1. Bi2Cs2Sn (Ibam, No. 72): r2SCAN+rVV10 volumetric mass density 5.47 g/cm^3, formation energy ΔEcp relative to the most competing phases 6 meV per atom, cohesive energy Ec 2.46 eV/atom
2. CsGeLaS4 (P21, No. 4): PBEsol volumetric mass density 3.94 g/cm^3; vs observed: CsGeLaS4 (orthorhombic): density 3.938 g/cm³ (single crystal, 100 K, X-ray density)
3. Hf5SbTe4 (Amm2, No. 38): rev-vdW-DF2 volumetric mass density 10.84 g/cm^3, density of states at the Fermi level 0.35 per eV per atom
4. HfNW2 (P4/nmm, No. 129): r²SCAN volumetric mass density 16.74 g/cm^3, formation energy ΔEcp relative to the most competing phases 70 meV per atom, cohesive energy Ec 7.66 eV/atom, density of states at the Fermi level 0.46 per eV per atom
5. Na2O2Pd (Immm, No. 71): r²SCAN volumetric mass density 4.55 g/cm^3, formation energy ΔEcp relative to the most competing phases -78 meV per atom, cohesive energy Ec 3.62 eV/atom; vs observed: Na2O2Pd (orthorhombic): density 4.6 g/cm³ (X-ray density, X-ray diffraction)
6. B2Li2S5 (Cmcm, No. 63): r2SCAN+rVV10 volumetric mass density 1.88 g/cm^3, formation energy ΔEcp relative to the most competing phases 30 meV per atom, cohesive energy Ec 4.29 eV/atom
7. Ba2PdRh3 (R-3m, No. 166): PBEsol volumetric mass density 9.69 g/cm^3, density of states at the Fermi level 1.17 per eV per atom
8. N2ScV (P63/mmc, No. 194): r²SCAN volumetric mass density 5.31 g/cm^3, formation energy ΔEcp relative to the most competing phases 70 meV per atom, cohesive energy Ec 6.27 eV/atom